When Ge3Si5 in Cm (+1.5% uniaxial strain along [100]) is calculated with DFT-r2SCAN, the mean electron effective mass is 0.27 m_e.